Computed values

When PdAgZn2 (Fm-3m) is calculated with HSE06 (remark: doubtful: it includes the strain energy of another functional's geometry), the formation enthalpy is -0.4 eV per atom.
We ran MACE-MPA-0 (machine-learned potential) on Lu substituting for Sc in Sc2RuNi (Fm-3m) (1 in 16) and found that its ΔE_sub is 0.2 eV.
When Nb5W4Al (P4/mmm) is calculated with r2SCAN+SOC, the average DOS within approximately ±0.2 eV of the Fermi level is 0.468 states/eV per atom.
When a neutral O interstitial in Li2WF6 (P-31m) (27-atom cell, from the pure elements) is calculated with PBEsol, the E_f is -3.6 eV.
When a neutral native Te interstitial in Sc7As2Te2 (Imm2) (relative to the pure elements, supercell of 33 atoms) is calculated with LDA (remark: doubtful: it includes the strain energy of another functional's geometry), the E_f is -0.8 eV.
We ran HSE06 on Mn substituting for Fe in L12 FePd3 (Pm-3m) (1 in 8) (remark: doubtful: it includes the strain energy of another functional's geometry) and found that its ΔE_sub is -0.6 eV.
When a neutral Y vacancy in YZnGa2 (P4/mmm) (32-atom cell) is calculated with r2SCAN+rVV10, the average DOS within approximately ±0.4 eV of the Fermi level is 0.354 states/eV per atom.
When Y2SiS (I41/amd) is calculated with HISS, the K_0 is 80 GPa.
When a neutral Si-site vacancy (next to 3 Rh, 1 Si and 5 Y) in Y3RhSi3 (P-1) (relative to the pure elements, supercell of 28 atoms) is calculated with r2SCAN, the E_f is 2.6 eV.
We ran r2SCAN on a neutral Cu interstitial in CdZn3Te4 (R3m) (32-atom cell, from the pure elements) and found that its E_f is 2.2 eV.
When AgCu7 (I4/mmm) is calculated with PBEsol, the lowest optical phonon frequency at Γ (imaginary shown as negative) is 111.1 cm^-1.
When the (100) surface of La3Al2Sn2 (Immm) (6.6 Å film) is calculated with PBEsol, the γ_surf is 1.1 J/m^2.